N on Si's site with added H near the interface of nitrided SiO2 on 4H-SiC(11-20) (site 2.3 Å into 4H-SiC from slab interface 1) was studied in HISS (remark: one site in one model; includes a wider rearrangement of the stack; the passivant doesn't stay bonded at the defect; not checked against measurements), where its H binding energy at fixed charge state q = 0 (free-atom reference, positive = bound) equals 3.32 eV, its binding energy with respect to free atomic hydrogen for a mid-gap Fermi level in 4H-SiC (positive means favourable) equals 3.17 eV and its binding energy with respect to free atomic hydrogen for a Fermi level at the 4H-SiC conduction-band edge (positive means favourable) equals 3.32 eV.